HISS run on Ga substituting for Hf near the a-HfO2/a-In3GaZn2O8 interface, layer: amorphous HfO2, distance from interface 2: 1.2 Å, bonded atoms: 6 O (remark: one site in one model; a metastable level in HSE06; involves a charge at which the stack's own anions bond to each other; the same calculation in HSE06 missed its lab check) finished: +1/0 trap level above the valence band edge of amorphous In3GaZn2O8 = 2.75 eV